Be$_{2}$Si$_{2}$AsP$_{3}$ [C2, no. 5] was studied in LDA (remark: doubtful: it includes the strain energy of another functional's geometry), where its formation energy referenced to the I$\bar{4}$2d phases of BeSiP$_{2}$ and BeSiAs$_{2}$ equals 3.308 meV per atom.